Within r2SCAN meta-GGA, Au3Cu in #139 is found to have a C13 of 142.0 GPa, a C33 of 181.4 GPa, a C44 of 33.93 GPa and a ν_H of 0.447.